According to PBEsol, In4AgNi (P4/mmm) (pressure: 1.5 GPa) has a lowest optical-branch frequency at the BZ center (negative for an imaginary mode) of 76.93 cm-1.
According to PBEsol, Fe5Mo (C2/m) has a longitudinal sound velocity v_l (polycrystalline) of 6.287 km/s, an aggregate shear-wave velocity V_S of 3.273 km/s and a θ_D^el of 481.1 K.
According to SevenNet-l3i5 (machine-learned potential), ZnCaPH (R-3m) has an atomic volume of 17.0 Å3/atom.
At the r2SCAN level, Ru4Nb5Hf3 (I4/mmm) (under uniaxial strain of +2% in the [001] direction) shows a density of states within about 0.4 eV of the Fermi energy of 0.692 states/eV per atom and a uniaxial normal stress (compression negative) of 2.210 GPa.
According to PBEsol, AlTi4Sb (P-1) has a density of states within about 0.4 eV of the Fermi energy of 0.904 states/eV per atom.
According to r2SCAN, Cs3H2F (Fmmm) has a computed energy gap of 3.00 eV.
At the PBEsol level, InZr2C (R3m) shows an atomic volume of 17.9 Å3/atom.
At the HISS level, RbBrF2 (P63/mmc) (+2% biaxial strain in the (0001) plane) shows a computed energy gap of 5.60 eV.
According to HISS, Al2AuAgSe4 (I-4) has an atomic volume of 24.2 Å3/atom.
According to PET-OMAD-S+D3(BJ) (machine-learned potential), AlSc2Y2N5 (R3m) (remark: without LO-TO splitting) has an ω_max(Γ) of 664 cm-1.
According to r2SCAN, ordered In0.5Al0.5S (C2/c) has an E_f of -0.97 eV atom⁻¹.
At the r2SCAN level, AlCoFeV (F-43m) (remark: without LO-TO splitting) shows an ω_max(Γ) of 376 cm-1.